Computed values

Task: estimate the r2SCAN+rVV10 result for an O atom (bonded to P, and to 2 Mo of the surface) of intact adsorbed BuPO3H2 on bare Mo(110) (coverage 0.65 per nm²).
Answer: O–P bond length 1.53 Å, d(O–Mo_surf) 2.25 Å and Δz above the uppermost heavy atom of the adsorbate-free surface 1.8 Å